DFT results

[harmonic transition-state theory on r2SCAN+rVV10//rev-vdW-DF2] the reaction Ru(cyclo[C(CHCH3)CHCHCHCHCH])(CH2CHCHCH2)* → Ru(CH2CHCHCH2)* + cyclo[C(CHCH3)CHCHCHCHCH]* on Ru(0001) (remark: the same calculation in rev-vdW-DF2 missed its lab check on barriers; an adsorbate's ring lies on the surface, and has nearly left its metal; the saddle has no imaginary mode on a rigid slab; the barrier may be too low, as DFT didn't follow the whole path): log10(k_f/s⁻¹) at 200 °C = 8.2, log10(k_f/s⁻¹) at 300 °C = 9.0, log10(k_f/s⁻¹) at 400 °C = 9.7
[harmonic transition-state theory on r2SCAN+rVV10//rev-vdW-DF2] surface reaction HCHO* → CH₂* + O* over Ir(111) in the presence of 3.1 adsorbed acac groups per nm², 1.61 nm² cell, acac: acetylacetonate (remark: the same calculation in rev-vdW-DF2 missed its lab check on clean surfaces' barriers; the layer rearranges into a higher form than its reference, and a lower one may exist; the layer has a lower arrangement that the search missed; the barrier may be too high, as the path starts above the reactants' lowest state; the search may have missed a lower arrangement of the layer): log10(k_f/s⁻¹) at 200 °C = -2.7, log10(k_f/s⁻¹) at 300 °C = 0.0, log10(k_f/s⁻¹) at 400 °C = 2.0